First-principles data

GFN1-xTB (tight binding) predicts that Ga$_5$PAs$_4$ (I$\bar{4}$m2) (+1.6% biaxial strain in the (001) plane, other dimensions held) has a lowest zone-center optical phonon frequency (negative if imaginary) of 51.97 cm^-1. PBEsol predicts that Mn$_4$Fe (I4/m) (remark: not the ground state; doubtful) has a bulk modulus K of 313 GPa. PBEsol predicts that Mo$_4$C$_2$SiGe (P$\bar{6}$m2) has a ΔE$_f$ of -0.19 eV per atom. LDA gives Pb$_4$SrSe$_5$ (Immm) (remark: doubtful) an electron effective mass m* of 0.19 m₀. r2SCAN predicts that La$_2$MgSiO$_6$ (R$\bar{3}$) has an electron effective mass m* of 0.89 m₀. PBEsol gives SnSiGe$_2$ (P3m1) (+1.5% uniaxial strain along [1-100]) (remark: without LO-TO splitting) a maximum zone-center phonon frequency (no LO-TO splitting) of 383 cm^-1. WC gives NiRu$_5$ (P$\bar{6}$m2) (at 5 GPa) a density of states N(E) averaged over approximately E$_F$ ± 0.2 eV of 0.949 states/eV per atom. BEEF-vdW predicts that KFrI$_2$ (R$\bar{3}$m) has a lowest zone-center optical phonon frequency (negative if imaginary) of 40.91 cm^-1. PET-OMAD-S (machine-learned potential) gives Sr$_2$MgSb$_2$ (P$\bar{3}$m1) a ΔE$_f$ of -0.71 eV per atom. SevenNet-0 (machine-learned potential) predicts that Sc2B2O4SeS (Cm) has a bulk modulus K of 57 GPa. r2SCAN gives CdSc2In (C2/m) a length of lattice vector a of 7.052 Å, a length of lattice vector b of 7.075 Å, a c of 3.538 Å, a density ρ of 5.968 g/cm³, a nearest-neighbor distance averaged over all atoms of 3.059 Å and an average distance between Cd and its 12 nearest neighbours of 3.217 Å. r2SCAN gives YScV2O8 (I-4) (+1.5% biaxial strain in the (001) plane, other dimensions held) a low-frequency dielectric constant of 25.8. PBEsol gives Ba2Sc2AsP (Imma) a density of states N(E) averaged over approximately E$_F$ ± 0.4 eV of 1.060 states/eV per atom. OFR2 gives Nb$_5$TaN$_6$ (P$\bar{6}$) a calculated energy band gap of 0.00 eV. PBEsol gives Au$_5$Sr (P6/mmm) a direction-averaged Drude plasma frequency of 5.817 eV, an unscreened plasma energy in the basal plane of 4.668 eV, a Drude plasma frequency for light polarized along c of 7.611 eV, a directionally averaged resistivity–mean free path product of 14.21 10⁻¹⁶ Ω m², a resistivity–mean free path product in the basal plane of 20.38 10⁻¹⁶ Ω m² and a ρ$_0$ × λ (∥ c) of 8.852 10⁻¹⁶ Ω m². EAM (force field) predicts that Ag5Al (P4/mmm) has a V/N of 16.9 Å3/atom.